Ba4SnAt4 [C2/m]; r2SCAN+rVV10; occupation n_5p per Ba atom: 6.0; centroid of the occupied Ba 5p PDOS (E$_{VBM}$ = 0): -14.37 eV; occupation n_5s per Sn atom: 1.7; centroid of the occupied Sn 5s PDOS (E$_{VBM}$ = 0): -5.94 eV; occupation n_5p per Sn atom: 4.6; centroid of the occupied Sn 5p PDOS (E$_{VBM}$ = 0): -0.49 eV
Ir2PtZn4 [Cmmm]; r2SCAN; occupation n_5d per Ir atom: 8.5; normalized first moment of the occupied Ir 5d projected density of states about E$_F$: -2.44 eV; occupation n_5d per Pt atom: 9.4; normalized first moment of the occupied Pt 5d projected density of states about E$_F$: -3.13 eV; occupation n_3d per Zn atom: 10; normalized first moment of the occupied Zn 3d projected density of states about E$_F$: -7.01 eV
SrGa$_2$O$_4$ [P2$_1$, monoclinic]; r2SCAN; occupation n_4s per Ga atom: 0.5; centroid of the occupied Ga 4s PDOS (E$_{VBM}$ = 0): -4.96 eV; occupation n_4p per Ga atom: 0.8; centroid of the occupied Ga 4p PDOS (E$_{VBM}$ = 0): -2.77 eV; occupation n_2p per O atom: 5.1; centroid of the occupied O 2p PDOS (E$_{VBM}$ = 0): -1.56 eV
Ca$_2$Pt$_4$AuGe$_3$ [P$\bar{4}$m2, tetragonal]; r2SCAN; occupation n_4p per Ge atom: 3.0; normalized first moment of the occupied Ge 4p projected density of states about E$_F$: -4.04 eV